Calculated properties

[r2SCAN] orthorhombic MoSi6W2 (No. 69), (100) surface, 6.8 Å thin film: electronic density of states near the Fermi level (within about 0.2 eV) = 0.631 states/eV per atom
[PBEsol] marcasite FeTe2 (Pnnm), (010) surface, 15.4 Å film (remark: doubtful): electronic density of states near the Fermi level (within about 0.2 eV) = 0.659 states/eV per atom
[PBE] rutile ruthenia, (100) surface, 11.2 Å thin film: electronic density of states near the Fermi level (within about 0.2 eV) = 0.623 states/eV per atom
[PBEsol] orthorhombic GeNi2Y2 (No. 71), (100) surface, 4.1 Å thin film: electronic density of states near the Fermi level (within about 0.2 eV) = 0.789 states/eV per atom
[LDA] rutile vanadium(IV) oxide, (100) surface, 4.5 Å thin film: electronic density of states near the Fermi level (within about 0.2 eV) = 0.964 states/eV per atom
[PBEsol] FeNiB (Fmmm), (110) surface, 3.6 Å film: electronic density of states near the Fermi level (within about 0.2 eV) = 0.964 states/eV per atom, near-EF spin polarization = -48.07 %, maximum local spin moment = 2.461 μ_B
[PW91] orthorhombic CHf2N (No. 59), (010) surface, 9.1 Å thin film: electronic density of states near the Fermi level (within about 0.2 eV) = 0.147 states/eV per atom
[PBEsol+D3(BJ)] B20 AuBe, (001) surface, 4.7 Å thin film (remark: doubtful): electronic density of states near the Fermi level (within about 0.2 eV) = 0.271 states/eV per atom
[PBE+D3(BJ)] monoclinic Se6SnTa2 (No. 12), 2D sheet, layer number N = 1: electronic density of states near the Fermi level (within about 0.2 eV) = 0.323 states/eV per atom
[PBE] elemental lead (Pb), (0001)-cut slab, thickness of about 12 Å, with substitution of the outermost Pb by Na (remark: doubtful): electronic density of states near the Fermi level (within about 0.2 eV) = 0.570 states/eV per atom
[PBE] hexagonal WC (P-6m2), (11-20) surface, 8.8 Å film: electronic density of states near the Fermi level (within about 0.2 eV) = 0.392 states/eV per atom
[r2SCAN] rhombohedral Al3C3Zn (No. 160): electronic density of states near the Fermi level (within about 0.2 eV) = 0.453 states/eV per atom
[PBEsol] hexagonal ordered Ta0.5Nb0.5N (No. 187), (11-20) surface, 8.9 Å thin film: electronic density of states near the Fermi level (within about 0.2 eV) = 0.374 states/eV per atom
[PBE] NiSi2 (Fm-3m), (110) surface, 11.5 Å film: electronic density of states near the Fermi level (within about 0.2 eV) = 0.261 states/eV per atom
[PBE] PtPdSi2 (Pmn21): electronic density of states near the Fermi level (within about 0.2 eV) = 0.244 states/eV per atom
[r2SCAN] CuSnO2 (P4mm), sheet, 1 layer: electronic density of states near the Fermi level (within about 0.2 eV) = 0.217 states/eV per atom
[LDA] orthorhombic ordered Hf0.5Ti0.5Ge (No. 38), (010) surface, 7.6 Å thin film: electronic density of states near the Fermi level (within about 0.2 eV) = 0.777 states/eV per atom
[r2SCAN] manganese monophosphide (MnP), (100)-cut slab, thickness of about 8 Å, with substitution of the outermost P by As: electronic density of states near the Fermi level (within about 0.2 eV) = 0.437 states/eV per atom, near-EF spin polarization = -10.87 %, maximum local spin moment = 2.832 μ_B
[AM05] orthorhombic ordered Hf0.5Ti0.5Si (No. 31): electronic density of states near the Fermi level (within about 0.2 eV) = 0.279 states/eV per atom
[PBE] palladium (Pd), (001) surface, 5.8 Å thin film: electronic density of states near the Fermi level (within about 0.2 eV) = 2.175 states/eV per atom
[r2SCAN] monoclinic AlBP2 (No. 12), (100) surface, 17.7 Å thin film: electronic density of states near the Fermi level (within about 0.2 eV) = 0.180 states/eV per atom
[PBE] hexagonal iron palladium (FePd) (No. 187), (11-20) surface, 5.4 Å thin film: electronic density of states near the Fermi level (within about 0.2 eV) = 0.806 states/eV per atom, near-EF spin polarization = -60.16 %, maximum local spin moment = 3.049 μ_B
[PBE] tetragonal Ni2Si2Y (No. 139), (100) surface, 7.9 Å thin film: electronic density of states near the Fermi level (within about 0.2 eV) = 0.668 states/eV per atom
[r2SCAN+D3(BJ)] In3GaBi4 (I-42m), (001) surface, 14.7 Å film (remark: doubtful): electronic density of states near the Fermi level (within about 0.2 eV) = 0.226 states/eV per atom